## NbFe3Al2 (C2/m)
r2SCAN results
mean Bader basin volume (Nb): 14.0 Å³
mean Bader basin volume (Fe): 16.4 Å³
mean Bader basin volume (Al): 8.1 Å³

## K2LiMgCl5 (Cmc2_1, #36)
r2SCAN+rVV10 results
mean Bader basin volume (K): 20.4 Å³
mean Bader basin volume (Li): 3.6 Å³
mean Bader basin volume (Mg): 5.7 Å³
mean Bader basin volume (Cl): 33.5 Å³

## Mn2Pd3CuIn2 (R3m, #160)
r2SCAN results
mean Bader basin volume (Mn): 12.1 Å³
mean Bader basin volume (Pd): 18.7 Å³
mean Bader basin volume (Cu): 14.6 Å³
mean Bader basin volume (In): 16.3 Å³

## ordered In0.25Ga0.75 (P6_3/mmc, #194)
r2SCAN results
mean Bader basin volume (In): 22.4 Å³
mean Bader basin volume (Ga): 19.6 Å³

## ordered NiGe0.75Si0.25 (P2_1/m, #11)
r2SCAN results
mean Bader basin volume (Ni): 11.9 Å³
mean Bader basin volume (Ge): 14.4 Å³
mean Bader basin volume (Si): 12.6 Å³

## PON (Cc, #9)
r2SCAN results
mean Bader basin volume (P): 3.0 Å³
mean Bader basin volume (O): 14.3 Å³
mean Bader basin volume (N): 17.3 Å³

## Sr4IrPd (C2/c)
r2SCAN results
mean Bader basin volume (Sr): 25.8 Å³
mean Bader basin volume (Ir): 40.0 Å³
mean Bader basin volume (Pd): 53.3 Å³

## Zr3Co3Zn (Cmcm, #63)
r2SCAN results
mean Bader basin volume (Zr): 14.8 Å³
mean Bader basin volume (Co): 17.1 Å³
mean Bader basin volume (Zn): 14.9 Å³

## Rb5ErHfMo6O24 (R-3c, #167)
r2SCAN results
mean Bader basin volume (Rb): 26.2 Å³
mean Bader basin volume (Er): 12.9 Å³
mean Bader basin volume (Hf): 10.0 Å³
mean Bader basin volume (Mo): 11.0 Å³
mean Bader basin volume (O): 17.6 Å³

## C12H8CuN4O2 (P-1)
r2SCAN+rVV10 results
mean Bader basin volume (Cu): 10.4 Å³
mean Bader basin volume (C): 9.4 Å³
mean Bader basin volume (O): 19.0 Å³
mean Bader basin volume (N): 15.2 Å³
mean Bader basin volume (H): 6.0 Å³

## Li2MnGe3O8 (R-3m, #166)
r2SCAN+U results
mean Bader basin volume (Li): 3.3 Å³
mean Bader basin volume (Mn): 10.2 Å³
mean Bader basin volume (Ge): 6.2 Å³
mean Bader basin volume (O): 13.7 Å³

## BaCr2S3 (Cmcm)
r2SCAN results
mean Bader basin volume (Ba): 27.8 Å³
mean Bader basin volume (Cr): 11.8 Å³
mean Bader basin volume (S): 28.2 Å³

## C4H8AsOPS2 (P-1)
r2SCAN+rVV10 results
mean Bader basin volume (C): 9.8 Å³
mean Bader basin volume (H): 6.0 Å³
mean Bader basin volume (As): 22.1 Å³
mean Bader basin volume (P): 7.8 Å³
mean Bader basin volume (O): 17.2 Å³
mean Bader basin volume (S): 28.2 Å³

## Y3Al2Sn2 (Immm, #71)
r2SCAN results
mean Bader basin volume (Y): 18.4 Å³
mean Bader basin volume (Al): 19.4 Å³
mean Bader basin volume (Sn): 40.0 Å³

## EuV2O6(IO3) (Pbcm, #57)
r2SCAN results
mean Bader basin volume (Eu): 14.8 Å³
mean Bader basin volume (V): 7.2 Å³
mean Bader basin volume (I): 14.8 Å³
mean Bader basin volume (O): 15.1 Å³

## AuZrTe2 (Amm2)
r2SCAN+rVV10 results
mean Bader basin volume (Au): 22.1 Å³
mean Bader basin volume (Zr): 15.2 Å³
mean Bader basin volume (Te): 30.1 Å³

## Cm2Se2S (Cmcm, #63)
r2SCAN+rVV10 results
mean Bader basin volume (Cm): 20.0 Å³
mean Bader basin volume (Se): 30.8 Å³
mean Bader basin volume (S): 27.6 Å³

## C14H11DyN2O11 (P-1, #2)
r2SCAN+rVV10 results
mean Bader basin volume (N): 12.4 Å³
mean Bader basin volume (H): 3.2 Å³
mean Bader basin volume (Dy): 12.8 Å³
mean Bader basin volume (C): 8.4 Å³
mean Bader basin volume (O): 16.0 Å³

## HfAgAu2 (Fm-3m, #225)
r2SCAN results
mean Bader basin volume (Hf): 13.2 Å³
mean Bader basin volume (Ag): 16.4 Å³
mean Bader basin volume (Au): 21.4 Å³

## Ba2Pd6BiSb (C2/m)
r2SCAN+rVV10 results
mean Bader basin volume (Ba): 27.2 Å³
mean Bader basin volume (Pd): 22.3 Å³
mean Bader basin volume (Bi): 28.1 Å³
mean Bader basin volume (Sb): 24.4 Å³

## SrCuSF (P4/nmm, #129)
r2SCAN results
mean Bader basin volume (Sr): 16.5 Å³
mean Bader basin volume (Cu): 12.8 Å³
mean Bader basin volume (S): 24.2 Å³
mean Bader basin volume (F): 13.5 Å³

## NaZn(BH4)3 (P2_1/c, #14)
r2SCAN results
mean Bader basin volume (Na): 10.0 Å³
mean Bader basin volume (Zn): 12.3 Å³
mean Bader basin volume (B): 3.9 Å³
mean Bader basin volume (H): 10.6 Å³

## SrAgGaF6 (P-31c, #163)
r2SCAN results
mean Bader basin volume (Ag): 21.0 Å³
mean Bader basin volume (Sr): 18.0 Å³
mean Bader basin volume (Ga): 6.5 Å³
mean Bader basin volume (F): 14.3 Å³

## Cs3Mo2Cl9 (P63/mmc)
r2SCAN+U+rVV10 results
mean Bader basin volume (Cs): 36.1 Å³
mean Bader basin volume (Mo): 13.8 Å³
mean Bader basin volume (Cl): 30.2 Å³